Computed values

crystal & space group & system & functional & remark & result \\
\hline
PdCa4O6 & R-3c & conduction electrons & r2SCAN + SOC & - & peak thermoelectric power factor per relaxation time at 300 K 17 ×10¹⁰ W/(m K² s); peak thermoelectric power factor per relaxation time at 600 K 32 ×10¹⁰ W/(m K² s); peak thermoelectric power factor per relaxation time at 900 K 35 ×10¹⁰ W/(m K² s) \\
melilite-type strontium zinc silicate & - & conduction electrons & HSE06 + SOC & - & thermoelectric power (TEP) at 900 K with doping of 1e+18 per cubic centimetre -532 uV/K; thermoelectric power (TEP) at 900 K with doping of 1e+19 per cubic centimetre -336 uV/K; thermoelectric power (TEP) at 900 K with doping of 1e+20 per cubic centimetre -155 uV/K \\
Mg2Si2AsP3 & C2 & temperature: 300 K & r2SCAN & - & κph 20 W m⁻¹ K⁻¹; phonon thermal conductivity of the isotopically pure crystal 20 W m⁻¹ K⁻¹; lattice thermal conductivity at a crystallite size of 100 nm 8.3 W m⁻¹ K⁻¹; lattice component of thermal diffusivity 12 mm²/s; CV 1.63 MJ/(m³ K); heat-capacity-weighted anharmonic phonon linewidth as a percentage of frequency 0.62 \\
BeGeAsP & Cc & temperature: 600 K & r2SCAN & - & lattice thermal conductivity κL of an individual 100 nm crystallite along the a axis 9.1 W m⁻¹ K⁻¹; grain-interior phonon thermal conductivity parallel to b at 100 nm grain size 8.4 W m⁻¹ K⁻¹; lattice thermal conductivity along the c axis within a single 100 nm grain 9.4 W m⁻¹ K⁻¹ \\
PrRb2Cl5 & Pnma & - & r2SCAN+rVV10 & - & phonon free energy Fph(50 K) 23 meV per atom; phonon free energy Fph(100 K) 17 meV per atom; phonon free energy Fph(200 K) -9 meV per atom; phonon free energy Fph(298 K) -46 meV per atom; phonon free energy Fph(600 K) -202 meV per atom; phonon free energy Fph(1000 K) -470 meV per atom \\
Ti2ZrPb3O9 & Cm & - & r2SCAN & - & specific heat capacity at constant volume cV (T = 298 K) 0.321 J g⁻¹ K⁻¹ \\
Ag3GaP2O8 & C2/m & p-type conduction & HSE06 + SOC & - & thermoelectric power (TEP) at 900 K with doping of 1e+18 per cubic centimetre 804 uV/K; thermoelectric power (TEP) at 900 K with doping of 1e+19 per cubic centimetre 606 uV/K; thermoelectric power (TEP) at 900 K with doping of 1e+20 per cubic centimetre 407 uV/K; thermoelectric power (TEP) at 900 K with doping of 1e+21 per cubic centimetre 204 uV/K \\
PtErSb & F-43m & - & r2SCAN & - & average vibrational frequency of the erbium atoms 122 cm⁻¹; average vibrational frequency of the platinum atoms 96 cm⁻¹; average vibrational frequency of the antimony atoms 136 cm⁻¹ \\
SrAs & P-62m & - & r2SCAN+rVV10 & - & Δa/a (%) per 1% ΔV/V 0.32; linear strain along c (%) per 1% increase in volume 0.36 \\
VOF (vanadium(III) oxyfluoride) & P21 & temperature: 600 K & r2SCAN+U & - & heat-carrier mean free path (median) 13 nm; median vg of heat-carrying phonons 3.9 km s⁻¹; median phonon lifetime (heat-carrying modes) 3.2 ps \\
β-LiAsSe2 & - & conduction electrons & r2SCAN + SOC & The undoped crystal's own electrons and holes change the coefficient by 10 μV/K or more up to 10¹⁸ per cm³ at 900 K, and the second set's often at heavier doping and lower temperature too. Those values hang on the gap, and on giving electrons and holes the same relaxation time. r2SCAN usually makes a gap too narrow. HSE06 gives these bands a gap of 1.21 eV & thermoelectric power (TEP) at 600 K with doping of 1e+18 per cubic centimetre -590 uV/K; thermoelectric power (TEP) at 600 K with doping of 1e+19 per cubic centimetre -393 uV/K; thermoelectric power (TEP) at 600 K with doping of 1e+20 per cubic centimetre -199 uV/K; thermoelectric power (TEP) at 600 K with doping of 1e+21 per cubic centimetre -59 uV/K \\
Na4FeO4 & P-1 & - & r2SCAN+U & - & net magnetic moment μ 0.00 Bohr magnetons per atom \\